Simulation summary

compound	space group	system	theory	remark	²⁷Al principal hyperfine constant Aii (smallest in magnitude) [MHz]	aluminum-27 A-tensor principal value ranked second by magnitude [MHz]	principal ²⁷Al hyperfine coupling of largest magnitude [MHz]
wurtzite AlN	No. 186	scandium dopant on an aluminum site adjacent to a vacant aluminum site, charge -2, spin 1/2, about C1 symmetry, nucleus: Al with 4 N at 1.87 to 1.90 Å, 1.87 Å from the atom with the most spin, the higher in isotropic coupling's size of 2 such	HSE	the isotropic part lacks core polarization	-27.0	-30.4	-31.0